compound & symmetry & theory & colour CIELAB (L*) & colour CIELAB (a*) & colour CIELAB (b*) & colour CIELAB (C*) \\
\hline
CO$_5$Ti$_4$ & #12 & r2SCAN+U & 47 & 10 & -2 & 10 \\
CaHfIr2 & P4/mmm & r2SCAN meta-GGA & 77 & 2 & 16 & 16 \\